Simulation summary

According to r2SCAN with HSE06 band edges, a barium vacancy in tetragonal Ba₃ZnON₂ (P4/mmm) (site 1a at 0 0 0, in the growth that favours it most) has a charge-state 0 formation energy (EF at the VB maximum) of 3.98 eV, a charge-state -1 formation energy (EF at the VB maximum) of 3.99 eV and a charge-state -2 formation energy (EF at the VB maximum) of 4.00 eV. According to r2SCAN with HSE06 band edges, a praseodymium dopant on a gallium site in beta-gallium oxide (site 4i at 0.34 0 0.19, in the growth that favours it most) has a charge-state 0 formation energy (EF at the VB maximum) of 2.36 eV.